First-principles data

gaseous NbCl, name: niobium monochloride / binary-encounter-Bethe (BEB) theory on Hartree-Fock orbitals with an ωB97M-V threshold (remark: not checked against measurements; Hartree-Fock's electronic state may differ from DFT's) / maximum total electron ionization cross section σ_max 9.17 Å² / electron ionization (EI) cross-section peak energy 61 eV
a-InGaZnO (In:Ga:Zn = 3:1:2), O atom (bonded to 1 Ga and 3 Zn at 1.89 to 2.11 Å), quenched, defect-free, sample ID 6 / HSE06 on r2SCAN geometries (remark: such values missed their lab check; a learned potential made the glass) / nuclear quadrupole coupling constant C_Q of ¹⁷O -1.99 MHz
MoO2* dissociation to MoO* + O* on O/Mo(110) with an initial coverage of 10.7 O atoms/nm², 1.12 nm² surface supercell / RPBE//rev-vdW-DF2 (remark: the layer rearranges into a higher form than its reference, and a lower one may exist; an adsorbed state may be short-lived; the layer has a lower arrangement that the search missed; the barrier may be too high, as the path starts above the reactants' lowest state; the saddle has no imaginary mode on a rigid slab; the barrier may be too low, as DFT didn't follow the whole path) / activation energy of the reverse reaction from the separately adsorbed products 1.81 eV
WSi2 [I4/mmm, tetragonal], vacancy-mediated Ni diffusion, replacing tungsten, with a tungsten-site vacancy as its partner / PBEsol on r2SCAN geometries (remark: not checked against measurements; an upper bound; activation energies built on it missed their lab check) / migration barrier within the (001) plane 6.70 eV / E_m (3D), upper bound 7.11 eV / highest saddle-point energy for solute jumps, relative to the most stable solute–vacancy pair 2.83 eV
gaseous Si(OH)(OMe)3, name: hydroxytrimethoxysilane / PBE0-D3(BJ)//ωB97X-D3(BJ) (remark: not checked against measurements) / vertical IP 10.03 eV / adiabatic IE 9.42 eV
rutile GeO2 [P42/mnm], Al on Ge's site, charge -1 / DFT-HSE06 / on-site force constant of Al along the softest direction 14.9 eV/Å² / on-site force constant of Al along the intermediate principal axis 17.9 eV/Å² / Al self-force constant along the stiffest principal axis 27.0 eV/Å²
gaseous Rh(HCOO)Cl2 / ωB97M-V//ωB97X-D3(BJ) / spin multiplicity M of the ground electronic state 3
boron solute at the Σ11[1-10](113) symmetrical tilt grain boundary in face-centered cubic rhodium, 1 solute atom per 0.84 nm² / RPBE (remark: only its sign in r2SCAN was checked against measurements) / solute-induced change in the work of separation per solute atom in the Rice-Wang model, lowest-energy site on either fracture surface (negative = embrittling) 0.00 eV
amorphous InGaZnO4 of low density (5.24 g/cm³), In atom (bonded to 5 O at 2.03 to 2.28 Å), defect-free, quenched sample 6 / r2SCAN with semicore states (remark: such values missed their lab check, which had only other elements; a learned potential made the glass) / ¹¹⁵In NMR quadrupolar coupling parameter C_Q -406 MHz
V_O+2H near the interface of a-SiO2 on a-InGaZnO4 (model 2), at a depth of 6.6 Å in amorphous InGaZnO4 from interface 1 / DFT-r2SCAN (remark: one site in one model; the passivant doesn't stay bonded at the defect; includes a wider rearrangement of the stack; an unsure charge correction; not checked against measurements) / binding energy against dissociation into 2 free H atoms (positive = bound), at E_F = E_C of amorphous InGaZnO4 8.57 eV
bare CoSi2(111) slab whose topmost trilayer is Si–Co–Si, C atom (bonded to 3 H and C; one of 4 alike) of intact adsorbed Si(OEt)4, adsorbate coverage of 0.91 per nm² / r2SCAN on r2SCAN+rVV10 geometries / ground-state Bader charge of C 0.05 e / peak-to-peak variation of the initial-state carbon 1s shift among like atoms 0.24 eV
amorphous SiO2 with 4.1 OH/nm², band of the Si-O stretch of OH bonded to Si (mixed with the motion of the slab's own bonds; 3 modes per cell) at the reacting site before the step O-H* + SiH3(NiPr2) → O-SiH3* + HNiPr2, 1.5 nm² supercell / rev-vdW-DF2 (remark: such values missed their lab check in r2SCAN+rVV10; one small patch, and a learned potential made the glass) / intensity-weighted band center in the harmonic approximation 935 cm^-1
diamond cubic Si [Fd-3m, cubic], Cr–C defect pair (Cr_i–C_Si), charge 0, spin 2, about Cs symmetry, nucleus: Si with 1 C at 1.91 Å and 3 Si at 2.37 to 2.42 Å, 3.8 Å from the atom with the most spin / PBEsol on HSE06 geometries / local spin population from Voronoi analysis 0.029 electrons
polar orthorhombic (Pca2_1) HfO2, W on 12.5% of cation sites, compensating cation vacancies on 6.25% of cation sites, mechanically free, single Hf26W4O64 SQS, monodomain, long axis as 1, polarization as 3, sign of P taken from the fluorite reference / DFT-r2SCAN (remark: not checked against measurements) / thin-film piezoelectric coefficient d33,f along c, substrate-clamped -5.38 pm/V
α-GaN, Ir at an interstitial site, N↑ − N↓ equivalent to 0 μB at q = +1 and 1 μB at q = 0 / DFT-r2SCAN (remark: this method missed its lab check) / transition level ε(+/0) measured from the VBM 1.63 eV / transition level ε(+/0) measured down from the CBM 0.73 eV
Br adlayer on the Si-terminated NbSi2(10-12) surface, 1.53 nm² surface supercell / rev-vdW-DF2 (remark: not checked against measurements) / mean formation energy per adsorbate at 0.7 per nm², against Br2(g) -2.02 eV / mean formation energy per adsorbate at 2.6 per nm², against Br2(g) -2.03 eV / mean formation energy per adsorbate at 3.9 per nm², against Br2(g) -2.00 eV / mean formation energy per adsorbate at 5.2 per nm², against Br2(g) -1.95 eV